{"formula": "BaMgCu", "sg": "P4/nmm, tetragonal", "case": "biaxially strained by +1% in the (001) plane", "xc": "LDA", "average DOS within approximately ±0.2 eV of the Fermi level [states/eV per atom]": 0.746}
{"formula": "SrNiPdSi", "sg": "P-3m1, trigonal", "xc": "PBEsol", "average DOS within approximately ±0.2 eV of the Fermi level [states/eV per atom]": 0.556, "E − E(R3m) [meV atom⁻¹]": -1.41}
{"formula": "SrPtMnGe2", "sg": "I-4m2, tetragonal", "xc": "MN15-L", "average DOS within approximately ±0.2 eV of the Fermi level [states/eV per atom]": 0.370, "spin polarisation in the vicinity of the Fermi level [%]": 25.62, "largest local magnetic moment (spin contribution) [μ_B]": 4.173}
{"formula": "α-tungsten monocarbide", "case": "biaxially strained by +1.5% in the (11-20) plane", "xc": "HSEsol", "average DOS within approximately ±0.2 eV of the Fermi level [states/eV per atom]": 0.085, "E(ε) − E(0) [meV atom⁻¹]": 14.16, "mean in-plane stress σ_∥ (positive = tensile) [GPa]": 14.71}
{"formula": "Au6PbBi", "sg": "Pmm2, orthorhombic", "xc": "PBEsol", "average DOS within approximately ±0.2 eV of the Fermi level [states/eV per atom]": 0.314, "G_Hill [GPa]": 19.49, "Hill-averaged Young's modulus [GPa]": 54.98, "VRH Poisson's ratio": 0.410, "longitudinal sound velocity v_l (polycrystalline) [km s⁻¹]": 2.806, "transverse sound velocity v_t of the polycrystalline aggregate [km s⁻¹]": 1.094}
{"formula": "BaAg2ZnSi", "sg": "Imm2, orthorhombic", "xc": "mBEEF", "average DOS within approximately ±0.2 eV of the Fermi level [states/eV per atom]": 0.309}
{"formula": "MgAuSb", "sg": "F-43m, cubic", "case": "biaxially strained by -1% in the (001) plane", "xc": "HSEsol", "average DOS within approximately ±0.2 eV of the Fermi level [states/eV per atom]": 0.093, "E(ε) − E(0) [meV atom⁻¹]": 1.114, "mean in-plane stress σ_∥ (positive = tensile) [GPa]": -0.860}
{"formula": "TaNbCr2Co2", "sg": "Imm2", "xc": "r2SCAN", "average DOS within approximately ±0.2 eV of the Fermi level [states/eV per atom]": 1.251}
{"formula": "C40 titanium disilicide", "xc": "r2SCAN", "average DOS within approximately ±0.2 eV of the Fermi level [states/eV per atom]": 0.368}
{"formula": "NiAs-type zirconium monotelluride", "sg": "P6_3/mmc, hexagonal", "xc": "r2SCAN", "average DOS within approximately ±0.2 eV of the Fermi level [states/eV per atom]": 0.383, "E − E(I41md) [meV atom⁻¹]": 68.86}
{"formula": "LaPdGa2Si", "sg": "I4mm", "xc": "PBEsol", "average DOS within approximately ±0.2 eV of the Fermi level [states/eV per atom]": 0.329}
{"formula": "CuGe2As3", "sg": "Imm2, orthorhombic", "xc": "LDA", "remark": "doubtful: the average over energy may be far from the value at the Fermi level itself, and can even change the other way", "average DOS within approximately ±0.2 eV of the Fermi level [states/eV per atom]": 0.123}
{"formula": "As4Te3", "sg": "R-3m, rhombohedral", "xc": "r²SCAN+D4", "average DOS within approximately ±0.2 eV of the Fermi level [states/eV per atom]": 0.082}
{"formula": "Cs2TaCl6", "sg": "P-3m1, trigonal", "case": "using the Cs2TaBr6 cell parameters", "xc": "MS-PBEl", "average DOS within approximately ±0.2 eV of the Fermi level [states/eV per atom]": 1.615}
{"formula": "Fe4Ni5", "sg": "I4/m, tetragonal", "xc": "PBEsol", "average DOS within approximately ±0.2 eV of the Fermi level [states/eV per atom]": 0.968, "spin polarisation in the vicinity of the Fermi level [%]": -59.67, "largest local magnetic moment (spin contribution) [μ_B]": 2.573}
{"formula": "tungsten(IV) oxide", "sg": "C2/c, monoclinic", "xc": "rev-vdW-DF2", "average DOS within approximately ±0.2 eV of the Fermi level [states/eV per atom]": 0.360}